- ScRuRhAl in Pmmm: r2SCAN perceptual lightness L* 72, CIELAB red-green coordinate a* -1, colour coordinate b* 1, C* (CIELAB color) 1
- Mn2RbCsCl6 in P63/mmc: r2SCAN+U+rVV10 ΔH_f -1.96 eV atom⁻¹
- Rb2AgU3S8 in Cm: r2SCAN+rVV10 calculated E_gap 0.14 eV
- AuAcAsH in P3m1: r2SCAN first-neighbor distance r(Au–H) 1.83 angstrom, first-neighbor distance r(Ac–H) 2.59 angstrom, first-neighbor distance r(Au–As) 2.63 angstrom
- Ga2AgSr in R-3m: r2SCAN imaginary part of the interband dielectric function at 0.5 eV 38, imaginary part of the interband dielectric function at 0.75 eV 52, imaginary part of the interband dielectric function at 1 eV 25, imaginary part of the interband dielectric function at 1.25 eV 16, imaginary part of the interband dielectric function at 1.5 eV 13, imaginary part of the interband dielectric function at 2 eV 9.0
- HfLi2K2Se4 in C2/m: r2SCAN electron effective mass along the b axis 0.22 mₑ, m_e* along c 0.86 mₑ
- AuCa2Sb in Amm2: r2SCAN+rVV10 average net Bader charge per Ca atom 1.41 e, average net Bader charge per Au atom -1.35 e, average net Bader charge per Sb atom -1.47 e
- CaNiAs2 in P4/nmm: r2SCAN N_3d(E_F) of Ca in states/(eV·Ca atom) 0.31, N_3d(E_F) of Ni in states/(eV·Ni atom) 0.73, N_4s(E_F) of As in states/(eV·As atom) 0.021, N_4p(E_F) of As in states/(eV·As atom) 0.45
- V2MgO4 in P-1: r2SCAN+U second-order elastic constant C11 279 GPa, second-order elastic constant C12 91.0 GPa, second-order elastic constant C13 65.8 GPa, second-order elastic constant C22 327 GPa, second-order elastic constant C23 107 GPa, second-order elastic constant C33 237 GPa
- Cs4PoS in P4/mmm: r2SCAN shifted to the HSE06 gap + spin-orbit coupling zero-frequency electronic refractive index 1.97, high-frequency dielectric constant ε_∞ 3.88, refractive index n (λ = 589 nm) 2.18, double refraction at long wavelengths 0.029, birefringence at a wavelength of 589 nm 0.090, direct-transition absorption onset at α = 1 × 10⁴ cm⁻¹ 2.24 eV
- Sn5Pd2La4 in C2/m: r2SCAN real dielectric function ε_1(633 nm) 2.6, imaginary part of the dielectric function at 633 nm 21
- TiNbSe4 in P2/m: r2SCAN+rVV10 B_0 39 GPa